DFT results

GaAl2P3 in I-4m2, +1% biaxial strain in the (001) plane | DFT-r2SCAN | lowest optical phonon frequency at Γ (imaginary shown as negative): 113.5 1/cm | mean κ_lat (T = 300 K): 45.19 W/m-K | in-plane (⊥ c) lattice thermal conductivity at 300 K: 51.70 W/m-K | average lattice thermal conductivity of the isotopically pure crystal at 300 K: 46.28 W/m-K